DFT results

We ran PBEsol on tetragonal intermetallic MnFeCo4Ga2 [P4/mmm] and found that its average volume per atom is 11.2 Å³/atom.